## (101) face of α-cristobalite (SiO2) bearing 4.9 single silanols (≡Si–OH) per square nanometre, reaction O-H* + Sn(iPr)(NMe2)3 → O-Sn(iPr)(NMe2)2* + HNMe2 (first ligand exchange), cell area 1.63 nm²
r²SCAN+rVV10 results
remark: not checked against measurements
initial-state adsorption energy ΔE_ads (negative if energetically favourable): -1.40 eV
E_rxn at the preferred site among those considered (non-interacting reactants to non-interacting products): -1.65 eV

## Si(100)-(2×1), with one I on each dimer atom, etch step (*Si)2(*SiI)SiI + Cl2(g) → (*Si)2SiICl + *SiICl (Cl2 breaking the Si-Si dimer bond), 1.18 nm² cell
RPBE//r²SCAN+rVV10 results
remark: not checked against measurements; includes the strain of a crowded layer
binding energy of the reactant to the surface (negative if bound): 0.06 eV
E(product) − E(separated reactants): 1.70 eV
reaction energy from separated reactants to product at the most favorable site found: 1.01 eV